Calculated properties

VCrNi4Be2 (P4/mmm) / DFT-r2SCAN / magnetization M: 0.20 Bohr magnetons per atom
CsBiFe2O5 (Pmc21) / r²SCAN+U / cell volume per atom: 15.6 Å^3/atom
Rb2TcNCl5 (Pnma) / r²SCAN+rVV10 / maximum local magnetic moment: 0.42 μB / volume magnetization μ_0M: 0.00 T / energy of the lowest non-ferromagnetic order relative to the ferromagnetic state: -3 meV per magnetic atom
Mg₂VN₃ (No. 63) / DFT-r2SCAN / magnetization M: 0.00 Bohr magnetons per atom
HfZrTi₄ (No. 191) / DFT-r2SCAN (remark: the magnetic order is undecided) / maximum local magnetic moment: 0.69 μB / volume magnetization μ_0M: 0.07 T / Fermi-level spin polarization magnitude: 0.0 %
BaHgO₂ (No. 162) / DFT-r2SCAN / magnetization M: 0.00 Bohr magnetons per atom
Hf(SO₃)₂ (No. 14) / DFT-r2SCAN / magnetization M: 0.00 Bohr magnetons per atom
Al2Se3 (Cmc21) / DFT-HSE06 / magnetization M: 0.00 Bohr magnetons per atom